First-principles data

r²SCAN run on VMo2Cr3 (No. 65) finished: mean Bader charge on vanadium atoms = 0.63 e, mean Bader charge on molybdenum atoms = -0.32 e, mean Bader charge on chromium atoms = 0.00 e
r²SCAN run on Rh2Al (No. 63) finished: mean Bader charge on rhodium atoms = -1.07 e, mean Bader charge on aluminum atoms = 2.13 e
r2SCAN+U run on MgCoO3 (No. 2) finished: mean Bader charge on magnesium atoms = 1.76 e, mean Bader charge on cobalt atoms = 1.70 e, mean Bader charge on oxygen atoms = -1.15 e
r²SCAN run on YPt2In7 (No. 139) finished: mean Bader charge on yttrium atoms = 1.46 e, mean Bader charge on platinum atoms = -1.30 e, mean Bader charge on indium atoms = 0.16 e
r²SCAN run on NaRhGeO4 (No. 74) finished: mean Bader charge on sodium atoms = 0.88 e, mean Bader charge on rhodium atoms = 1.32 e, mean Bader charge on germanium atoms = 2.45 e, mean Bader charge on oxygen atoms = -1.16 e
r²SCAN run on Ti6ZnIn3 (No. 11) finished: mean Bader charge on titanium atoms = 0.67 e, mean Bader charge on zinc atoms = -0.80 e, mean Bader charge on indium atoms = -1.06 e
r²SCAN run on Rh6Zn5B (No. 71) finished: mean Bader charge on rhodium atoms = -0.39 e, mean Bader charge on zinc atoms = 0.46 e, mean Bader charge on boron atoms = 0.03 e
r²SCAN run on Zr4RuBi2 (No. 140) finished: mean Bader charge on zirconium atoms = 1.21 e, mean Bader charge on ruthenium atoms = -2.16 e, mean Bader charge on bismuth atoms = -1.33 e
r²SCAN run on Pd4Cu3Bi (No. 123) finished: mean Bader charge on palladium atoms = -0.30 e, mean Bader charge on copper atoms = 0.22 e, mean Bader charge on bismuth atoms = 0.54 e
r²SCAN run on Sc2Rh5SnGe2 (No. 127) finished: mean Bader charge on scandium atoms = 1.68 e, mean Bader charge on rhodium atoms = -0.80 e, mean Bader charge on tin atoms = 0.51 e, mean Bader charge on germanium atoms = 0.06 e
r²SCAN run on CaPd4In (No. 216) finished: mean Bader charge on calcium atoms = 1.39 e, mean Bader charge on palladium atoms = -0.46 e, mean Bader charge on indium atoms = 0.46 e
r²SCAN run on Y4NiS3 (No. 13) finished: mean Bader charge on yttrium atoms = 1.72 e, mean Bader charge on nickel atoms = -2.10 e, mean Bader charge on sulfur atoms = -1.60 e
r²SCAN run on Ba5Y8Zn4O21 (No. 87) finished: mean Bader charge on barium atoms = 1.53 e, mean Bader charge on yttrium atoms = 2.19 e, mean Bader charge on zinc atoms = 1.23 e, mean Bader charge on oxygen atoms = -1.43 e
r2SCAN+rVV10 run on Li3PaI7 (No. 8) finished: mean Bader charge on lithium atoms = 0.90 e, mean Bader charge on protactinium atoms = 2.12 e, mean Bader charge on iodine atoms = -0.69 e
r²SCAN run on GdTiSbO6 (P312) finished: mean Bader charge on gadolinium atoms = 2.30 e, mean Bader charge on titanium atoms = 2.36 e, mean Bader charge on antimony atoms = 3.07 e, mean Bader charge on oxygen atoms = -1.29 e
r2SCAN+rVV10 run on ordered Sr0.5Ca0.5Se (No. 129) finished: mean Bader charge on strontium atoms = 1.49 e, mean Bader charge on calcium atoms = 1.52 e, mean Bader charge on selenium atoms = -1.50 e
r²SCAN run on NiPd4AlAs (No. 123) finished: mean Bader charge on nickel atoms = -0.01 e, mean Bader charge on palladium atoms = -0.50 e, mean Bader charge on aluminum atoms = 1.92 e, mean Bader charge on arsenic atoms = 0.08 e
r²SCAN run on L10 TiGa finished: mean Bader charge on titanium atoms = 0.95 e, mean Bader charge on gallium atoms = -0.95 e
r²SCAN run on La5Mn2B6 (No. 166) finished: mean Bader charge on lanthanum atoms = 0.72 e, mean Bader charge on manganese atoms = -0.02 e, mean Bader charge on boron atoms = -0.59 e
r2SCAN+U run on Na3VSi4O11·H2O (No. 2) finished: mean Bader charge on sodium atoms = 0.90 e, mean Bader charge on vanadium atoms = 2.03 e, mean Bader charge on hydrogen atoms = 0.62 e, mean Bader charge on silicon atoms = 3.33 e, mean Bader charge on oxygen atoms = -1.61 e
r²SCAN run on Na4SnSi2Se6 (No. 5) finished: mean Bader charge on sodium atoms = 0.86 e, mean Bader charge on tin atoms = 0.97 e, mean Bader charge on silicon atoms = 1.68 e, mean Bader charge on selenium atoms = -1.29 e
r²SCAN run on CaGeAs (No. 129) finished: mean Bader charge on calcium atoms = 1.43 e, mean Bader charge on germanium atoms = -0.06 e, mean Bader charge on arsenic atoms = -1.38 e
r²SCAN run on FeNi8B2 (C2/m) finished: mean Bader charge on iron atoms = 0.50 e, mean Bader charge on nickel atoms = 0.00 e, mean Bader charge on boron atoms = -0.25 e
r²SCAN run on Pd2NiGa (No. 69) finished: mean Bader charge on palladium atoms = -0.38 e, mean Bader charge on nickel atoms = 0.12 e, mean Bader charge on gallium atoms = 0.64 e